Relaxed structures from a DFT study of the ligand transfer F* + CCl4 → Cl* + CFCl3, which hands Cl to a top Ga atom (originally bonded to 3 F and 2 O) on fluorinated β-Ga2O3(010), with 11.6 F per nm²

They can include metastable forms and reference structures, such as a clean host or a free molecule. Learned potentials proposed many of the starting structures, and made any amorphous part.

A slab (CCl4F32Ga48O56), relaxed in r2SCAN+rVV10 with the first 48 atoms held:
141
Lattice="11.595 0 0 -2.9132 11.8541 0 0 0 27.5" pbc="T T F"
F 0.421 1.846 6.002
F 6.207 1.847 6.006
F 2.45 10.017 6.001
F 8.243 10.016 6
F 1.438 5.93 6.186
F 7.235 5.929 6.186
F 4.337 5.929 6.371
F 10.134 5.93 6.371
Ga 0.072 5.023 7.224
Ga 5.868 5.022 7.224
Ga 2.802 6.839 7.224
Ga 8.6 6.838 7.224
F 1.545 0.019 7.572
F 7.342 0.02 7.572
Ga 1.18 1.976 7.566
Ga 6.975 1.976 7.567
O 1.456 3.825 7.609
F 4.438 3.794 7.647
O 7.253 3.825 7.608
F 10.237 3.793 7.646
O 1.418 8.035 7.608
O 7.216 8.034 7.609
F -1.565 8.067 7.646
F 4.232 8.066 7.645
Ga 1.692 9.885 7.566
Ga 7.489 9.884 7.566
F 1.327 11.842 7.574
F 7.126 11.844 7.573
O 0.003 5.939 8.832
O 2.871 5.923 8.832
O 5.801 5.938 8.832
O 8.669 5.922 8.832
O 2.711 2.022 8.922
O 8.508 2.022 8.923
Ga 2.882 4.02 8.894
Ga 8.68 4.019 8.893
Ga -0.009 7.841 8.893
Ga 5.79 7.84 8.894
O 0.161 9.838 8.921
O 5.959 9.839 8.92
Ga 4.268 1.071 9.055
Ga 10.066 1.071 9.054
O 0.104 1.823 9.086
O 5.9 1.823 9.087
O 2.77 10.037 9.085
O 8.567 10.038 9.085
Ga -1.396 10.79 9.053
Ga 4.402 10.79 9.053
Ga -0.034 4.848 10.32
Ga 5.764 4.848 10.322
Ga 2.913 7.008 10.324
Ga 8.705 7.013 10.316
O 4.156 3.973 10.38
O 9.955 3.97 10.384
O -1.282 7.889 10.372
O 4.514 7.894 10.374
O 1.537 3.846 10.471
O 7.338 3.85 10.472
O 1.336 8.005 10.468
O 7.134 8.017 10.467
O 4.266 0.06 10.588
O 10.065 0.072 10.602
Ga 1.336 1.858 10.563
Ga 7.141 1.862 10.561
Ga 1.532 10.002 10.558
Ga 7.327 10.012 10.562
O -1.39 11.801 10.585
O 4.407 11.803 10.583
Ga 2.981 4.074 11.9
Ga 8.788 4.08 11.906
O 0.054 5.855 11.871
O 5.855 5.876 11.86
O 2.802 5.985 11.864
O 8.608 5.993 11.856
Ga -0.102 7.775 11.884
Ga 5.689 7.794 11.893
O 2.793 2.085 11.978
O 8.591 2.088 11.989
O 0.091 9.773 11.975
O 5.881 9.787 11.981
Ga 4.366 1.081 12.13
O 0.166 1.967 12.087
O 5.971 1.962 12.078
O 2.707 9.891 12.071
O 8.496 9.909 12.078
Ga -1.484 10.769 12.119
Ga 4.307 10.778 12.12
Ga 10.159 1.075 12.166
O 4.205 4.13 13.394
O 9.984 4.126 13.438
Ga 0.041 4.831 13.398
Ga 5.836 4.879 13.397
Ga 2.815 6.987 13.401
Ga 8.615 7.043 13.364
O 4.445 7.739 13.368
O -1.336 7.767 13.352
O 1.61 3.903 13.54
O 7.384 3.919 13.523
O 1.264 7.946 13.525
O 7.044 7.964 13.504
Ga 1.434 9.945 13.549
O 1.48 0 13.605
O 7.261 0.002 13.614
Ga 1.456 1.9 13.552
Ga 7.256 1.902 13.554
Ga 7.229 9.965 13.573
O 1.426 11.844 13.618
O 10.136 0.012 13.681
F -0.07 2.117 14.825
O 2.887 2.095 14.819
F 5.705 2.125 14.797
O 8.682 2.117 14.829
F 8.61 5.998 14.846
O 0.018 9.746 14.844
F 2.986 9.708 14.802
F 8.803 9.667 14.767
Ga 3.138 3.943 14.922
Ga 8.801 3.993 14.904
F 0.085 5.941 14.863
F 2.763 5.918 14.891
F 5.911 5.958 14.878
Ga -0.26 7.903 14.87
Ga 5.527 7.905 14.88
O 5.803 9.747 14.852
Ga 4.274 0.906 15.228
Ga -1.362 10.932 15.209
Ga 4.407 10.938 15.219
Ga 10.062 0.946 15.311
F -2.839 11.758 16.065
F 2.879 11.845 16.081
F 0.018 11.849 16.262
F 5.722 11.843 16.277
F 4.757 7.757 16.442
F -0.889 7.724 16.489
F 8.875 4.235 16.626
Cl 3.991 4.062 16.885
Cl 0.293 4.242 17.156
F 1.239 1.925 17.542
Cl 10.274 1.849 17.734
C 0.28 2.713 18.005
Cl 0.459 2.928 19.731

A slab (CCl4F32Ga48O56), relaxed in r2SCAN+rVV10 with the first 48 atoms held:
141
Lattice="11.595 0 0 -2.9132 11.8541 0 0 0 27.5" pbc="T T F"
F 0.421 1.846 6.002
F 6.207 1.847 6.006
F 2.45 10.017 6.001
F 8.243 10.016 6
F 1.438 5.93 6.186
F 7.235 5.929 6.186
F 4.337 5.929 6.371
F 10.134 5.93 6.371
Ga 0.072 5.023 7.224
Ga 5.868 5.022 7.224
Ga 2.802 6.839 7.224
Ga 8.6 6.838 7.224
F 1.545 0.019 7.572
F 7.342 0.02 7.572
Ga 1.18 1.976 7.566
Ga 6.975 1.976 7.567
O 1.456 3.825 7.609
F 4.438 3.794 7.647
O 7.253 3.825 7.608
F 10.237 3.793 7.646
O 1.418 8.035 7.608
O 7.216 8.034 7.609
F -1.565 8.067 7.646
F 4.232 8.066 7.645
Ga 1.692 9.885 7.566
Ga 7.489 9.884 7.566
F 1.327 11.842 7.574
F 7.126 11.844 7.573
O 0.003 5.939 8.832
O 2.871 5.923 8.832
O 5.801 5.938 8.832
O 8.669 5.922 8.832
O 2.711 2.022 8.922
O 8.508 2.022 8.923
Ga 2.882 4.02 8.894
Ga 8.68 4.019 8.893
Ga -0.009 7.841 8.893
Ga 5.79 7.84 8.894
O 0.161 9.838 8.921
O 5.959 9.839 8.92
Ga 4.268 1.071 9.055
Ga 10.066 1.071 9.054
O 0.104 1.823 9.086
O 5.9 1.823 9.087
O 2.77 10.037 9.085
O 8.567 10.038 9.085
Ga -1.396 10.79 9.053
Ga 4.402 10.79 9.053
Ga -0.033 4.849 10.322
Ga 5.764 4.848 10.321
Ga 2.91 7.011 10.321
Ga 8.704 7.013 10.317
O 4.158 3.97 10.377
O 9.957 3.968 10.374
O -1.285 7.891 10.372
O 4.514 7.893 10.373
O 1.537 3.846 10.473
O 7.338 3.847 10.472
O 1.335 8.009 10.467
O 7.134 8.018 10.469
O 4.267 0.061 10.589
O 10.063 0.073 10.603
Ga 1.337 1.857 10.565
Ga 7.138 1.86 10.565
Ga 1.53 10.003 10.557
Ga 7.326 10.013 10.563
O -1.389 11.801 10.585
O 4.404 11.803 10.583
Ga 2.987 4.071 11.896
Ga 8.79 4.076 11.892
O 0.064 5.864 11.867
O 5.86 5.873 11.86
O 2.807 5.983 11.858
O 8.606 5.989 11.855
Ga -0.11 7.779 11.887
Ga 5.689 7.792 11.891
O 2.792 2.086 11.981
O 8.59 2.084 11.999
O 0.082 9.773 11.976
O 5.879 9.789 11.981
Ga 4.365 1.084 12.131
O 0.17 1.957 12.09
O 5.969 1.966 12.084
O 2.703 9.889 12.073
O 8.49 9.918 12.084
Ga -1.489 10.777 12.124
Ga 4.302 10.779 12.121
Ga 10.159 1.073 12.169
O 4.218 4.121 13.387
O 10.017 4.114 13.38
Ga 0.058 4.855 13.402
Ga 5.854 4.865 13.392
Ga 2.811 6.999 13.386
Ga 8.605 7.024 13.373
O -1.348 7.749 13.358
O 4.442 7.746 13.36
O 1.616 3.906 13.545
O 7.408 3.912 13.531
O 1.252 7.943 13.52
O 7.043 7.959 13.508
Ga 1.421 9.94 13.547
O 1.474 0.001 13.616
O 7.25 0.008 13.614
Ga 1.445 1.903 13.564
Ga 7.256 1.909 13.569
Ga 7.22 9.969 13.574
O 1.418 11.84 13.614
O 10.124 0.02 13.692
F -0.086 2.136 14.834
O 2.887 2.098 14.824
F 5.697 2.129 14.809
F 8.553 5.954 14.847
O 0.01 9.738 14.842
F 2.972 9.699 14.803
O 5.789 9.74 14.838
F 8.787 9.684 14.781
O 8.666 2.128 14.879
Ga 3.139 3.951 14.903
Ga 8.907 3.985 14.879
F 0.084 5.938 14.885
F 2.772 5.926 14.87
F 5.887 5.945 14.876
Ga -0.276 7.892 14.88
Ga 5.523 7.899 14.875
Ga 4.263 0.897 15.225
Ga -1.372 10.925 15.216
Ga 4.389 10.927 15.209
Ga 10.059 0.944 15.331
F -2.85 11.791 16.073
F 2.852 11.838 16.079
F -0.001 11.845 16.262
F 5.684 11.824 16.258
F 4.774 7.751 16.447
F 9.547 4.25 16.478
F -1.008 7.77 16.459
Cl 3.933 4.105 16.89
Cl 10.091 1.763 17.842
Cl 1.346 2.446 17.975
F 0.354 0.255 18.772
C 0.062 1.551 18.75
Cl -0.228 2.11 20.391
